Calculated properties

[optB88-vdW on rev-vdW-DF2 geometries] pristine Co(0001), ordered monolayer of the carboxylic acid C11H5F17O2 (R-COOH → RCOO* + ½ H2, R = 1H,1H,2H,2H-perfluorodecyl), 3.81 molecules per nm², 2 per cell (remark: not checked against measurements; uncertain by about 0.2 μB): adsorption-induced change in the spin magnetic moment of the ferromagnetic slab = -0.1 μB per molecule